First-principles data

compound & symmetry & experiment & method & formation enthalpy [eV per atom] \\
\hline
ZnBe$_{2}$O$_{3}$ (zinc beryllium oxide) & Cmc2$_{1}$, orthorhombic & - & DFT-HSE06 & -2.4 \\
Li2MgB4 & R-3m & - & rev-vdW-DF2 & -0.2 \\
YBiO$_{3}$ (yttrium bismuth oxide) & R3c, rhombohedral & - & HSEsol & -2.4 \\
AuGe2 & Pbca & - & optB86b-vdW & 0.0 \\
Ti3Ag5Au2C2 & P-3m1 & - & DFT-r2SCAN & -0.4 \\
Mg2GeS3 & P-3m1 & - & HSE06+D3 & -1.2 \\
Nb$_{2}$Mo$_{2}$C$_{3}$ (niobium molybdenum carbide) & C2/c, monoclinic & - & DFT-r2SCAN & -0.4 \\
MnZrSe$_{2}$ (manganese zirconium selenide) & P-6m2, hexagonal & - & revTPSS & -0.9 \\
GaN$_{3}$ (gallium nitride) & I4/mcm, tetragonal & - & DFT-HSE06 & 0.7 \\
Ni$_{3}$CoO$_{4}$ (nickel cobalt oxide) & Pm-3m, cubic & - & r2SCAN+U & -1.2 \\
YMoN$_{3}$ (yttrium molybdenum nitride) & C2/c, monoclinic & - & DFT-r2SCAN & -1.1 \\
BaPtP2O7 & Pnna & - & r2SCAN+rVV10 & -2.3 \\
KMoOCl5 & C2/m & - & rev-vdW-DF2 & -1.4 \\
Cs$_{8}$TlPb$_{6}$BiO$_{12}$ & P1, triclinic & - & DFT-HSE06 & -1.2 \\
Ti-Ni compound Ti$_{2}$Ni & Fd-3m, cubic & formation enthalpy = -20 kcal/mol (298 K) & DFT-r2SCAN & -0.3 \\
Ti-Re-Os compound Ti$_{2}$ReOs & Fm-3m, cubic & - & DFT-PBEsol & -0.5 \\